Calculated properties

Crystal, Space group, System, Theory, Remark, Result
CaScPt2Al(100) surface, "I-4m2, tetragonal", 12.5 Å film, DFT-PBEsol, -, DOS near E_F (about ±0.2 eV) 0.559 states/eV per atom
WIr5Al4(110) surface, "P4/mmm, tetragonal", 8.2 Å film, DFT-PBEsol, -, surface energy per unit area 2.6 J m-2
AlGaSiO5, "Cmc21, orthorhombic", -, MACE-MPA-0 (machine-learned potential), -, K_0 209 GPa
ZrPdHg2, P4/mmm, -, rSCAN, doubtful: it includes the strain energy of another functional's geometry, ΔH_mix relative to ZrHg (P4/mmm) and PdHg (P4/mmm) 49.31 meV/atom
Ti2Pt2Cu2InAl, "P-4m2, tetragonal", "neutral copper-site vacancy (V_{Cu}), 32-atom cell", r2SCAN+SOC, -, DOS near E_F (about ±0.4 eV) 0.437 states/eV per atom
Mg2La3In, "C2/m, monoclinic", "tin substitutional on indium (Sn_{In}), 1 in 4", DFT (r2SCAN), -, unit cell dimension a 5.568 Å; lattice parameter b 16.80 Å; lattice parameter c 4.020 Å; mean dopant–neighbour distance over the 8 closest atoms 3.390 Å; per-atom volume change ΔV/V_0 -0.057 %
Ir2In5, "C2/c, monoclinic", -, hybrid DFT (HSE06), -, DOS near E_F (about ±0.4 eV) 0.217 states/eV per atom
Sr5PtAg2, P-1, "Pd substituting for Pt, 1 in 4", DFT (r2SCAN), -, DOS near E_F (about ±0.4 eV) 0.581 states/eV per atom
Y6RuSb2(10-10) surface, "P-62m, hexagonal", 14.1 Å film, hybrid DFT (HSE06), -, E_vac − E_F 2.9 eV
Ag2TlAsS4(010) surface, "I222, orthorhombic", 13.6 Å film, DFT (r2SCAN), "doubtful: the cells may differ in a second way, such as a distortion that only some of them made, so their differences needn't come from the stated change", computed band gap E_g 1.3 eV
gamma-InSe, R3m, -, rev-vdW-DF2, -, computed energy gap between occupied and unoccupied states 0.151 eV
titanium monoboride (TiB), "Cmcm, orthorhombic", "(100) facet, 8.1 Å film", HSEsol, -, DOS near E_F (about ±0.2 eV) 0.372 states/eV per atom